According to MACE-MPA-0 (machine-learned potential), ScInO3 [C2/m, #12] has a formation energy per atom of -2.65 eV per atom. At the SCAN level, ordered Ga0.25Al0.75As [Pm, #6] (remark: doubtful: it includes the strain energy of another functional's geometry) shows a formation energy per atom of -0.54 eV per atom. According to MACE-MPA-0 (machine-learned potential), LaMnSi [P4/nmm] has a formation energy per atom of -0.54 eV per atom. Measurements on NaF (Fm-3m) find a formation enthalpy of -577 kJ/mol (cubic, 298 K). At the SCAN level, rock-salt NaF [Fm-3m] (remark: doubtful: it includes the strain energy of another functional's geometry) shows a formation energy per atom of -2.99 eV per atom.